Calculations on Cs2MgCd2Te4 [Pnma] with r2SCAN+rVV10 yield a V/N of 38.1 A^3/atom.
With Boltzmann equation in r2SCAN, we obtain for Au2HfMgS4 [No. 10] (temperature: 300) an average κ_L at room temperature (BTE, r2SCAN) of 3.51 W/mK, a r2SCAN phonon thermal conductivity κ_ph in the direction of poorest heat conduction at room temperature of 2.20 W/mK, a ratio of the largest to the smallest principal lattice thermal conductivity at room temperature calculated with r2SCAN of 2.3, a mean relative phonon linewidth at room temperature (r2SCAN) of 3.0 % and an off-diagonal share of the lattice thermal conductivity at room temperature from r2SCAN Boltzmann transport of 4.58 %.
Calculations on Ca4SnTe5 [No. 139] with r2SCAN+rVV10 yield a V/N of 32.0 A^3/atom.
Calculations on TlFeF4 [P21/m] with r2SCAN+U (remark: without LO-TO splitting) yield an ω_max(Γ) of 555 cm-1.